First-principles data

Formula & Space group & Case & Method & Remark & Result \\
\hline
alpha-BiFeO3 & - & Pd dopant on a Fe site, substituted fraction x = 1/6 & HSE & - & computed energy gap between occupied and unoccupied states 0.000 eV; net spin magnetic moment per cell 4 Bohr magnetons; largest on-site spin moment 4.124 Bohr magnetons \\
Ga4Al2N3P3 & P2 & neutral N vacancy (next to 2 Al and 2 Ga), 24-atom cell & r2SCAN+rVV10 & - & computed energy gap between occupied and unoccupied states 0.000 eV \\
MgMoO4 & C2/c & F substituting for O (2-fold site), 1 in 24 & HSE06+D3(BJ) & - & computed energy gap between occupied and unoccupied states 2.258 eV; net spin magnetic moment per cell 1 Bohr magnetons; largest on-site spin moment 0.513 Bohr magnetons \\
SrSn2 & P-3m1 & Bi dopant on a Sn site, substituted fraction x = 1/18 & rev-vdW-DF2 & - & computed energy gap between occupied and unoccupied states 0.000 eV \\
SrSi2-type BaSi2 & - & neutral Ba self-interstitial, supercell size: 24 atoms & LAK & - & computed energy gap between occupied and unoccupied states 0.000 eV \\
ilmenite-type ZnSnO3 & R-3 & Co substituting for Sn, 1 in 8 & HSE & - & computed energy gap between occupied and unoccupied states 2.129 eV; net spin magnetic moment per cell 5 Bohr magnetons; largest on-site spin moment 3.301 Bohr magnetons \\
Ag2MnF6 & C2/m & O substituting for F (site 2 of 2), 8.33% O & HSE & - & computed energy gap between occupied and unoccupied states 1.299 eV; net spin magnetic moment per cell 5 Bohr magnetons; largest on-site spin moment 2.943 Bohr magnetons \\
Dion–Jacobson layered perovskite CsBiNb2O7 & - & P dopant on an O site (site 4 of 4), substituted fraction x = 1/28 & AM05 & - & computed energy gap between occupied and unoccupied states 0.183 eV \\
InSb2Se3 & P-3m1 & As dopant on a Sb site (3-fold site), substituted fraction x = 1/12 & r2SCAN+D3(BJ) & - & computed energy gap between occupied and unoccupied states 0.000 eV \\
Rb2Cd5As4 & Cmcm & Ag dopant on a Cd site (site 3 of 3), substituted fraction x = 1/20 & r²SCAN & - & computed energy gap between occupied and unoccupied states 0.000 eV \\
AuAgF5 & C2/c & Cd dopant on an Ag site, substituted fraction x = 1/4 & HSE06+D3(BJ) & - & computed energy gap between occupied and unoccupied states 2.294 eV; net spin magnetic moment per cell 1 Bohr magnetons; largest on-site spin moment 0.628 Bohr magnetons \\
CdGa2SnO6 & C2/c & Bi dopant on a Sn site, substituted fraction x = 1/4 & HSE & - & computed energy gap between occupied and unoccupied states 0.822 eV; net spin magnetic moment per cell 1 Bohr magnetons; largest on-site spin moment 0.229 Bohr magnetons \\
MnSe & Amm2 & As substituting for Se (5-fold site), 1 in 12 & GGA-PBEsol & - & computed energy gap between occupied and unoccupied states 0.000 eV \\
AgIn3Sb2Te2 & P-4m2 & - & DFT-LDA & - & computed energy gap between occupied and unoccupied states 0.000 eV \\
Sr2SnSe4 & Ama2 & Bi dopant on a Se site (4-fold site), substituted fraction x = 1/16 & GGA-PBEsol & - & computed energy gap between occupied and unoccupied states 0.108 eV \\
Al2B4N5As & Cm & - & vdW-DF & - & computed energy gap between occupied and unoccupied states 0.183 eV \\
La3FeAl2O9 & P-3m1 & - & HSE & - & computed energy gap between occupied and unoccupied states 3.606 eV; largest on-site spin moment 4.127 Bohr magnetons \\
Cd3ZnS3Te & P3m1 & - & r²SCAN & - & computed energy gap between occupied and unoccupied states 0.189 eV \\
K3WO3F3 & R3 & Cl dopant on an O site, substituted fraction x = 1/9 & RS-DDH & - & computed energy gap between occupied and unoccupied states 4.989 eV; net spin magnetic moment per cell 1 Bohr magnetons \\
CaMgGe & P31m & neutral Ge vacancy (next to 3 Ca and 6 Mg), 27-atom cell & BLYP & - & computed energy gap between occupied and unoccupied states 0.000 eV \\
InAl3N3P & Pm & Sb substituting for P, 1 in 4 & r2SCAN+SOC & doubtful: the k-points may have missed a band edge, or a crossing of bands & computed energy gap between occupied and unoccupied states 0.095 eV \\
orthorhombic LaTaO4 & - & C dopant on an O site (site 1 of 4), 12.5% C substitution & GGA-PBEsol & - & computed energy gap between occupied and unoccupied states 0.117 eV \\
antiferrodistortive SrTiO3 & - & Ca dopant on a Ti site, substituted fraction x = 1/8 & PBE0 & doubtful: the cell isn't fully relaxed & computed energy gap between occupied and unoccupied states 0.000 eV; net spin magnetic moment per cell 2 Bohr magnetons; largest on-site spin moment 0.345 Bohr magnetons \\
MgZn3W4O16 & P2 & neutral Zn-on-W antisite (site 1 of 3), supercell size: 24 atoms & M08-HX & - & computed energy gap between occupied and unoccupied states 3.430 eV; net spin magnetic moment per cell 4 Bohr magnetons; largest on-site spin moment 0.762 Bohr magnetons \\
SrCaPt & F-43m & neutral Sr-on-Ca antisite, supercell size: 48 atoms & GGA-PBEsol & - & computed energy gap between occupied and unoccupied states 0.000 eV \\
SiGe & P-1 & neutral Ge vacancy defect (next to 2 Ge and 2 Si), supercell size: 32 atoms & GGA-PBEsol & - & computed energy gap between occupied and unoccupied states 0.000 eV \\
ST12 Ge & - & Cd on a lattice site (site 1 of 2), substituted fraction x = 1/48 & GGA-PBEsol & - & computed energy gap between occupied and unoccupied states 0.000 eV \\
Ga8P5Sb3 & R3 & neutral Ga vacancy defect (next to 2 P and 2 Sb), supercell size: 32 atoms & GGA-PBEsol & - & computed energy gap between occupied and unoccupied states 0.000 eV \\
In4NPAs2 & Pm & Cd dopant on an In site (site 1 of 4), substituted fraction x = 1/16 & HSE & - & computed energy gap between occupied and unoccupied states 0.000 eV \\
Cs2Li4AsSb & Pmm2 & Pt substituting for Li (next to 1 As, 3 Li and 2 Sb), 1 in 16 & r²SCAN & - & computed energy gap between occupied and unoccupied states 0.000 eV \\
In2GaAlP4 & Pm & neutral Al vacancy defect (site 2 of 2), supercell size: 32 atoms & r2SCAN+D4 & - & computed energy gap between occupied and unoccupied states 0.000 eV \\
Sr2MgZnBi4 & C2 & neutral Zn-on-Mg antisite, 32-atom cell & r²SCAN & - & computed energy gap between occupied and unoccupied states 0.000 eV \\